Crystal, Case, Theory, Remark, Result
Ru(dmbd)(CO)3 adsorbed on Ru(10-15) precovered with 1.2 dmbd per nm², "1.69 nm² cell, dmbd: 2,3-dimethylbutadiene", optB88-vdW//rev-vdW-DF2, the same calculation in rev-vdW-DF2 missed its lab check on clean surfaces; an adsorbed state may be short-lived, ΔE_ads (negative for stable adsorption) -4.17 eV
MoCp2Cl2 adsorbed on Mo(110) precovered with 11.4 H per nm², 1.75 nm² surface supercell, optB88-vdW//rev-vdW-DF2, the same calculation in rev-vdW-DF2 missed its lab check on clean surfaces; an adsorbed state may be short-lived, ΔE_ads (negative for stable adsorption) -2.38 eV
AlH3(N(CH3)3) adsorbed on Al-terminated θ-CuAl2(001) precovered with 2.2 Me-amd per nm², "1.83 nm² cell, Me-amd: N,N'-dimethylacetamidinate", rev-vdW-DF2, this method missed its lab check on clean surfaces; the layer has a lower arrangement that the search missed, ΔE_ads (negative for stable adsorption) -1.15 eV
"C₂H₄ on the 2×1 Ge(100) surface, each dimer half OH- and half H-terminated, with the OH ends all on one side of the row", "molecular adsorption, coverage 0.78 nm⁻²", ωB97M-V//r2SCAN+rVV10, "not checked against measurements; at best metastable, as a reacted form is lower in r2SCAN+rVV10", binding energy to the surface (negative if bound) -0.30 eV
TiF₄ adsorbed on the Al-terminated Al₃Ti(110) surface precovered with 17.1 Al atoms/nm², 1.4 nm² surface supercell, rev-vdW-DF2, this method missed its lab check on clean surfaces, ΔE_ads (negative for stable adsorption) -0.40 eV
AlH₃(N(CH₃)₃) on the Al-terminated NiAl(100) surface, -, rev-vdW-DF2, this method missed its lab check, "ΔE_ads (negative for stable adsorption) -2.79 eV; E_f (vs. Al(s), CH₄(g), NH₃(g), H₂(g)) -0.18 eV"
acetic acid adsorbed on amorphous Si3N4 with 4.3 F and 4.3 NH per nm², "molecular adsorption, coverage 0.86 nm⁻²", rev-vdW-DF2//r2SCAN+rVV10, "not checked against measurements; one small patch, and a learned potential made the glass; the surface is metastable, as it has a lower form; at best metastable, as a reacted form is lower in r2SCAN+rVV10", binding energy to the surface (negative if bound) -0.72 eV
Pt(MeCp)Me3 adsorbed on bare Ti(0001), "coverage 0.84 per nm², intact", r2SCAN+rVV10, "this method missed its lab check; partly dissociated, with a bond stretched by over 18%; the slab's magnetism is unchecked; the slab's magnetism is probably much exaggerated; at best metastable, as a reacted form is lower in r2SCAN+rVV10", binding energy to the surface (negative if bound) -3.30 eV
"pyridine adsorbed on GaN(10-10), with one OH on each top Ga and one H on each top N", "molecular adsorption, coverage 1.01 nm⁻²", rev-vdW-DF2//r2SCAN+rVV10, not checked against measurements, binding energy to the surface (negative if bound) -0.61 eV
"MgCp2 adsorbed on aminated monoclinic HfO2(001), with 3.8 bridging NH2 and 3.8 bridging OH per nm²", "molecular adsorption, coverage 0.95 nm⁻²", ωB97M-V//r2SCAN+rVV10, "not checked against measurements; partly dissociated, with a bond stretched by over 18%; the surface is metastable, as it has a lower form", binding energy to the surface (negative if bound) -1.17 eV
NH-precovered Rh(211) (9.4 NH per nm²) with adsorbed NH₃, 1.07 nm² surface supercell, rev-vdW-DF2, this method missed its lab check on clean surfaces, ΔE_ads (negative for stable adsorption) -0.53 eV
OH adsorbed on α-cristobalite SiO₂(101) with 4.9 OCH₃ per nm², "molecular adsorption, coverage 0.61 nm⁻²", RPBE-D3//r2SCAN+rVV10, "not checked against measurements; at best metastable, as a reacted form is lower in r2SCAN+rVV10", binding energy to the surface (negative if bound) -0.22 eV
SiH3Cl adsorbed on Si-terminated NbSi2(10-12) precovered with 6.5 Br per nm², 1.53 nm² cell, optB88-vdW//rev-vdW-DF2, the same calculation in rev-vdW-DF2 missed its lab check on clean surfaces; the surface itself rearranges, ΔE_ads (negative for stable adsorption) -0.38 eV
"SiMe3Cl adsorbed on fluorinated wurtzite ZnO(0001), with 5.6 bridging F per nm²", "molecular adsorption, coverage 0.92 nm⁻²", r2SCAN+rVV10, "not checked against measurements; the slab has an unscreened polarization field; at best metastable, as a reacted form is lower in r2SCAN+rVV10; a bond of the surface opens", binding energy to the surface (negative if bound) -1.02 eV
"EtSH adsorbed on fluorinated anatase TiO2(001), with 4.7 terminal F per nm²", "molecular adsorption, coverage 0.78 nm⁻²", HSE06-D3//r2SCAN+rVV10, not checked against measurements; the real surface's reconstruction is left out, binding energy to the surface (negative if bound) -0.85 eV
SiCl4 adsorbed on Si-terminated tetragonal MoSi2(112) precovered with 3.6 (Cp) per nm², 1.65 nm² surface supercell, r2SCAN+rVV10//rev-vdW-DF2, the same calculation in rev-vdW-DF2 missed its lab check on clean surfaces; the search may have missed a lower arrangement of the layer, ΔE_ads (negative for stable adsorption) -0.40 eV
HCOOH adsorbed on Ir(111) precovered with 1.9 hfac per nm², "1.61 nm² cell, hfac: hexafluoroacetylacetonate", optB88-vdW//rev-vdW-DF2, the same calculation in rev-vdW-DF2 missed its lab check on clean surfaces, ΔE_ads (negative for stable adsorption) -0.85 eV
SiH2Cl2 adsorbed on Si-terminated tetragonal WSi2(112) precovered with 18.5 W per nm², 1.24 nm² cell, RPBE//rev-vdW-DF2, the same calculation in rev-vdW-DF2 missed its lab check on clean surfaces; the surface itself rearranges; an adsorbed state may be short-lived; it may split as it lands; the layer is metastable, ΔE_ads (negative for stable adsorption) -2.82 eV
"SiMe3Cl adsorbed on fluorinated bixbyite Y2O3(111), with 9.3 F per nm²", "molecular adsorption, coverage 0.52 nm⁻²", HSE06-D3//r2SCAN+rVV10, "not checked against measurements; one of several forms of this termination; at best metastable, as a reacted form is lower in r2SCAN+rVV10", binding energy to the surface (negative if bound) -0.74 eV
MgCp2 adsorbed on bare monoclinic ZrO2(-111), "coverage 0.75 per nm², intact", r2SCAN+rVV10, "not checked against measurements; partly dissociated, with a bond stretched by over 18%", binding energy to the surface (negative if bound) -2.50 eV
SiH2I2 adsorbed on Si-terminated NiSi2(111) precovered with 7.8 Cl per nm², 1.15 nm² cell, optB88-vdW//rev-vdW-DF2, the same calculation in rev-vdW-DF2 missed its lab check on clean surfaces, ΔE_ads (negative for stable adsorption) -0.46 eV; ΔΔE_ads vs. clean surface (positive = weaker binding) 0.18 eV
SiCl₄ on Ni/Si-terminated NiSi(111) with 0.6 iPr-dad nm⁻² preadsorbed, "1.54 nm² cell, iPr-dad: 1,4-diisopropyl-1,4-diazabutadiene", r2SCAN+rVV10//rev-vdW-DF2, the same calculation in rev-vdW-DF2 missed its lab check on clean surfaces, ΔE_ads (negative for stable adsorption) -0.52 eV
HCl adsorbed on Ru/Si-terminated CsCl-type RuSi(110) precovered with 3.1 Cl per nm², 0.97 nm² cell, rev-vdW-DF2, this method missed its lab check on clean surfaces; an adsorbed state may be short-lived, ΔE_ads (negative for stable adsorption) -0.23 eV; ΔΔE_ads vs. clean surface (positive = weaker binding) 0.02 eV
"W(CO)6 adsorbed on Si(111), with one Cl on each top Si atom", "coverage 0.87 per nm², intact", HSE06-D3//r2SCAN+rVV10, not checked against measurements, binding energy to the surface (negative if bound) -0.39 eV